{"formula": "PdPtMnTe6", "sg": "P312", "xc": "HSE06", "electronic DOS in a window of about ±0.2 eV centered on the Fermi energy [states/eV per atom]": 0.281, "DOS spin polarization near EF [%]": 28.48, "largest on-site spin moment [Bohr magnetons]": 3.799}
{"formula": "VPO5", "sg": "P42/mbc", "xc": "evGW0@r²SCAN", "calculated direct band gap [eV]": 4.455}